When rhombohedral Ba3Sb2O8 in No. 166 is calculated with r2SCAN meta-GGA, the net spin moment is 0.00 Bohr magnetons per atom.

When NiGa16Sn7O40 in Pmm2 is calculated with r2SCANh, the net spin moment is 0.00 Bohr magnetons per atom.